Simulation summary

compound & space group & system & functional & remark & result \\
\hline
corundum Al$_{2}$O$_{3}$ & - & interstitial Pt diffusion, q=0 & RPA+ on r2SCAN's orbitals & r2SCAN's barrier changed by +0.32 eV from the smaller supercell to the larger, so it may not be converged in the cell's size; this method missed its lab check & 3D migration barrier 1.25 eV \\
tetragonal Tb$_{2}$Ti$_{2}$O$_{5}$S$_{2}$ & #139 & Ho at the Tb position, at the allowed chemical potentials that minimize its formation energy & r2SCAN with HSE06 band edges & - & defect formation energy at mid-gap 0.05 eV \\